Simulation summary

Compound; System; Theory; Remark; Result
F interstitial at the (112)[1-10] symmetric tilt GB in C11b MoSi2; most stable site, solute coverage of 1 atom per 0.82 nm²; r2SCAN; -; "minimum F-Si distance from the solute 1.74 Å; minimum F-Mo distance from the solute 2.13 Å; q_Bader of the F solute -0.92 e; Voronoi cell volume of the F solute 14.0 Å^3"
interstitial F at the Σ3 (112)[1-10] symmetric tilt grain boundary in fluorite CoSi2; most stable site, one solute atom per 1.04 nm²; r2SCAN; -; "minimum F-Si distance from the solute 1.88 Å; q_Bader of the F solute -0.96 e; Voronoi cell volume of the F solute 12.1 Å^3"
F at the coincidence interface of Rh(111) with Si-terminated 3C-SiC(111); most stable site, one solute atom per 0.75 nm², matched at 4:3 surface cells, rotated by 30°, SiC strained by 0.7% and 0.7%; r2SCAN; an idealized interface, with no sites tried inside the SiC; "minimum F-Si distance from the solute 1.64 Å; q_Bader of the F solute -0.90 e; Voronoi cell volume of the F solute 14.6 Å^3"
interstitial F segregated to the RuAl(110)/3C-SiC(111) interface with Si termination of the SiC; energetically preferred site, 1.64 nm² of interface per solute atom, 13:20 surface cells matched at 16.1°, mismatch strain of 0.8% and -1.3% taken up by SiC; r2SCAN; "an idealized interface, with no sites tried inside the SiC; the host has moments that may be an artifact"; "minimum F-Si distance from the solute 1.69 Å; minimum F-Al distance from the solute 1.84 Å; minimum F-Ru distance from the solute 2.26 Å; q_Bader of the F solute -0.98 e; Voronoi cell volume of the F solute 11.3 Å^3"
interstitial F at the coincidence interface of Si-terminated CoSi2(111) with Ru(0001); most stable site, one solute atom per 0.86 nm², matched at 7:13 surface cells, rotated by 5.2°, Ru strained by 2% and 2%; r2SCAN; an idealized interface, with no sites tried inside the Ru; "minimum F-Si distance from the solute 1.73 Å; minimum F-Co distance from the solute 1.93 Å; q_Bader of the F solute -0.95 e; Voronoi cell volume of the F solute 12.7 Å^3"